Calculated properties

According to DFT-PBEsol, Ni_Ag at the 1/2⟨110⟩ edge dislocation in cubic Ag (metallic silver) [Fm3̄m] (Burgers vector 1/2⟨110⟩, line along ⟨112⟩, glide plane (111), one defect per 9.9 Å of line) has a bulk value of the shortest Ni bond length of 2.80 Å and a net charge on the nickel atom from Löwdin population analysis, in the bulk of 0.06 e.
At the DFT-r2SCAN level, an extra Ni atom in amorphous HfAl2O5 (charge +1, mean over cells' lowest sites) (remark: this method missed its lab check; a learned potential made the glass) shows a distance between Ni and the closest atom of 1.94 Å.